At the PET-OMAD-S (machine-learned potential) level, CdSbSnCl (Pmmn) (remark: without LO-TO splitting) shows an ω_max(Γ) of 145 cm-1. According to GFN1-xTB (tight binding), In2Al2GaP5 (C2) (remark: without LO-TO splitting) has an ω_max(Γ) of 400 cm-1.